Calculated properties

Compound; Space group; Case; Method; Remark; Result; experimental value
tetragonal WSi2; I4/mmm; -0.8% biaxial strain in the (001) plane; DFT-PBE; -; lowest optical phonon frequency at Γ (imaginary shown as negative) 261.6 cm⁻¹; -
beta-Sn3N4; P63/m; -; DFT-PBEsol; -; bulk modulus B 115 GPa; Sn3N4 (γ, spinel, Fd-3m): bulk modulus 149 GPa (equation of state)
TiMoSe₄; Imma; -; PET-MAD-S 1.6 (machine-learned potential); -; lowest optical phonon frequency at Γ (imaginary shown as negative) -84.28 cm⁻¹; -
TaTiSi; F-43m; -; DFT-PBEsol; -; "DOS near E_F (about ±0.2 eV) 1.088 states/eV per atom; ⟨v_F⟩ 3.140 10⁵ m/s; spin polarization around the Fermi energy -34.82 %; maximum site-projected spin moment 1.023 Bohr magnetons"; -
ZrSiO₄; Cmmm; on the lattice of ZrGeO4; DFT-PBE; -; directional harmonic mean hole mass ⟨1/m_h*⟩⁻¹ 1.840 m₀; -
NbW₃Se₈; Pmm2; -3% biaxial strain in the (010) plane; GFN1-xTB (tight binding); -; "DOS near E_F (about ±0.4 eV) 0.328 states/eV per atom; elastic strain energy 19.15 meV atom⁻¹; ⟨σ_∥⟩ (tension positive) -5.621 GPa"; -
InGa₃As₄; Amm2; +4.5% biaxial strain in the (001) plane, other dimensions held; DFT-r2SCAN; -; lowest optical phonon frequency at Γ (imaginary shown as negative) 55.62 cm⁻¹; -
In₄PAs₂Sb; R3m; -; TPSS; -; computed VBM–CBM gap 0.0 eV; -
HfPI; P3m1; -; PET-MAD-S 1.6+D3(BJ) (machine-learned potential); -; formation energy from the elements -1.0 eV/atom; -
Hg₂ZnTe₃; Imm2; -0.75% biaxial strain in the (010) plane; PET-OMAD-S+D3(BJ) (machine-learned potential); without LO-TO splitting; highest phonon wavenumber at q = 0 (without LO–TO splitting) 192 cm⁻¹; -
Bi₂Te₂Se; -; two-dimensional (2D) nanosheet, +0.8% biaxial strain in its plane; PBE0@PBE; -; computed VBM–CBM gap 1.9 eV; -
Sb2Se2Te; -; sheet, +2.25% uniaxial strain in its plane, at right angles to a shortest lattice vector; DFT-PBE; -; electron band mass 0.10 m₀; -
CdHgZnS₃; P3m1; -3.6% biaxial strain in the (0001) plane; SevenNet-0 (machine-learned potential); -; lowest optical phonon frequency at Γ (imaginary shown as negative) 28.43 cm⁻¹; -
NaLi₃H₈N₄; C2; at 1.5 GPa; DFT-PBE; -; electron band mass 0.53 m₀; -
ZnMn5Ir2; Amm2; on the lattice of MgMn5Ir2; DFT-PBE; doubtful; "DOS near E_F (about ±0.2 eV) 1.076 states/eV per atom; spin polarization around the Fermi energy -25.03 %; maximum site-projected spin moment 3.073 Bohr magnetons"; -
FeCoNi2; Pmm2; -1% uniaxial strain along [001]; DFT-PBE; -; atomic volume 11 Å^3/atom; -